1. ordered BaZr₀.₅Ti₀.₅O₃ [No. 225], Ti-site Nb (Nb_Ti), 1 in 4: DFT-PBE (remark: doubtful) total spin magnetic moment of the cell 0.162 μ_B, maximum atom-resolved spin moment 0.047 μ_B